First-principles data

Crystal, Symmetry, Method, Result
rhombohedral TiSiC2, R3m, DFT (PBEsol), elastic constant C13 101.6 GPa; elastic constant C33 372.1 GPa; elastic constant C44 24.11 GPa; Poisson's ratio (Hill average) 0.347
tetragonal ordered PtGe0.5Si0.5, P4mm, DFT (PBEsol), elastic constant C13 133.6 GPa; elastic constant C33 383.5 GPa; elastic constant C44 78.40 GPa; Poisson's ratio (Hill average) 0.331; longitudinal speed of sound in a polycrystal 4.511 km/s; transverse speed of sound in a polycrystal 2.270 km/s